compound	space group	theory	remark	result
Co$_2$Ni$_8$V	C2/m	r²SCAN	-	Co NQCC (absolute value) 26.2 MHz; highest-frequency Co NQR line 5.30 MHz
CrPd$_5$S	P4/mmm	r2SCAN with spin–orbit coupling	-	magnetic anisotropy constant K 0.82 MJ/m³; magnetic anisotropy energy (MAE) 0.54 meV per magnetic atom
NaV4O8	Cm	r2SCAN+U shifted to the HSE06 gap	-	calculated absorption edge offset above E$_g$ 0.06 eV; direct absorption edge (α = 10 μm⁻¹) 1.59 eV; direct absorption coefficient at 589 nm 15 per μm; ideal solar cell efficiency for a 0.5 μm thick absorber with direct absorption only 30.3 %
Cs2NaPuBr6	Fm-3m	r2SCAN+U	-	formation energy per atom -2.0 eV per atom
La3InS6	P21212	r2SCAN shifted to the HSE06 gap	-	calculated absorption edge offset above E$_g$ 0.63 eV; direct absorption edge (α = 10 μm⁻¹) 3.31 eV; direct absorption coefficient at 589 nm 0.091 per μm; ideal solar cell efficiency for a 0.5 μm thick absorber with direct absorption only 10.6 %
Ge$_3$Pt$_2$Sc$_2$	Cmcm	r²SCAN	-	3d-projected local density of states at the Fermi level per eV per scandium atom 0.54; 5d-projected local density of states at the Fermi level per eV per platinum atom 0.23; 4s-projected local density of states at the Fermi level per eV per germanium atom 0.016; 4p-projected local density of states at the Fermi level per eV per germanium atom 0.18
Ba2CaPd4Bi3	P-4m2	r2SCAN+rVV10	-	CIE 1976 lightness 69; a* value 9; b* value -1; CIELAB chroma C* 9
BaMg2OsH8	P42/mmc	GW (G0W0@r2SCAN)	-	calculated E$_{gap}$ 3.9 eV
In$_5$La$_5$Zn$_2$	C2/m	r²SCAN	-	5d-projected local density of states at the Fermi level per eV per lanthanum atom 0.63; 4f-projected local density of states at the Fermi level per eV per lanthanum atom 0.063; 3d-projected local density of states at the Fermi level per eV per zinc atom 0.007; 5s-projected local density of states at the Fermi level per eV per indium atom 0.030; 5p-projected local density of states at the Fermi level per eV per indium atom 0.27
C$_8$H$_{12}$O$_5$	P-1	r2SCAN+rVV10	-	effective mass of electrons at an angle of 20° to the crystallographic a axis 3.3 m0; m$_e$* at 10° from [110] 12 m0
elpasolite F$_6$HoNaRb$_2$	-	r²SCAN	-	cell volume per atom 17 Å^3/atom
Ag$_5$Br$_2$S$_4$V	Amm2	r²SCAN	-	average QTAIM atomic volume of Ag 20.4 Å^3; average QTAIM atomic volume of V 10.0 Å^3; average QTAIM atomic volume of S 24.9 Å^3; average QTAIM atomic volume of Br 30.1 Å^3
Cs$_2$F$_6$LaRb	P2$_1$/c	r2SCAN shifted to the HSE06 gap	-	static index of refraction (electronic only) 1.47; optical dielectric constant 2.16; index of refraction n for 589 nm light 1.48; Δn(λ → ∞) 0.003; double refraction for 589 nm light 0.003; Abbe number V$_d$ 81
Ba$_2$CuZn	P6$_3$/mmc	r2SCAN+rVV10	-	compression modulus 14 GPa
CuHfSi	P4/nmm	r²SCAN	metallic, and in good metals electrons carry most of the heat	B/G 1.59; longitudinal elastic wave velocity (v$_l$) 5.50 km/s; v$_t$ 3.22 km/s; mean sound velocity v$_m$ 3.57 km/s; T$_{Debye}$ 430 K; minimum phonon thermal conductivity 1.1 W/mK
CuMg$_2$Sn	P2$_1$/m	r²SCAN	-	compression modulus 60 GPa